Simulation summary

Rh5NiAl6 in Cmmm | SevenNet-l3i5 (machine-learned potential) | G_VRH 44.12 GPa | modulus of elasticity (Hill average) 122.9 GPa | ν (Hill average) 0.393 | isotropic aggregate VP 5.738 km/s | transverse wave speed cT in a polycrystalline solid 2.413 km/s | θD from elastic constants 341.8 K
Mg10N4SeS3 in P1 | PBEsol | lowest zone-centre optic mode frequency (negative when imaginary) 89.71 cm-1
Be3Zn3S4Te2 in P3m1 | PBEsol | static εr 9.0
TaNbPt in Fmmm | HSE06 | DOS near EF (about ±0.2 eV) 0.570 states/eV per atom
CoNi5 in C2/m, -1% (001) biaxial strain | MEAM (force field) | strain-induced change in total energy 2.898 meV/atom | direction-averaged in-plane stress σip (positive for tension) -4.362 GPa
Sc6S2Se2Te5 in C2/m | M08-SO | theoretical minimum direct energy gap 3.683 eV
Sn2NbVO8F2 in Cm | HSE06 | mean atomic volume 16.1 Å³ per atom
Zr3AlC in Pm-3m, +0.5% biaxial strain in the (001) plane | N12 | DOS near EF (about ±0.2 eV) 0.427 states/eV per atom | strain-induced change in total energy 0.783 meV/atom | direction-averaged in-plane stress σip (positive for tension) 1.675 GPa
AgNaIn2Te4 in I-42m, at the lattice parameters of AgCuIn2Te4 | HSE06 | theoretical minimum direct energy gap 1.237 eV | median optical excitation energy 4.973 eV
PbB2Te4 in I422 | r2SCAN | hole conductivity effective mass (directional harmonic mean) 0.342 m₀ | G_VRH 19.11 GPa | modulus of elasticity (Hill average) 48.60 GPa | C11 48.69 GPa | C12 27.56 GPa
InGaPSb in Pmmm | PBEsol | mean atomic volume 21.1 Å³ per atom
MnGe2 in I4/mmm | MS-B86bl | magnetic moment 0.33 μ_B/atom
Ti4SnC2Se in P-6m2, at a pressure of 10 GPa | r2SCAN | cell parameter a 3.156 angstrom | unit cell dimension c 12.46 angstrom | density 6.385 g/cm3 | average nearest-neighbor distance 2.274 angstrom | shortest Sn nearest-neighbour distance 2.886 angstrom | distance from tin to the furthest atom in its first coordination sphere 3.156 angstrom
TiMnCo4 in F-43m | MACE-MPA-0 (machine-learned potential) | G_VRH 71.10 GPa | modulus of elasticity (Hill average) 186.2 GPa | C11 242.2 GPa | C12 122.8 GPa | C44 79.88 GPa | ν (Hill average) 0.309
Ca2CdZnSe4 in Pmm2 | HSE06 | median optical excitation energy 6.198 eV
K2UBr6 in Fm-3m | PET-OMat-S (machine-learned potential) | lowest zone-centre optic mode frequency (negative when imaginary) -33.45 cm-1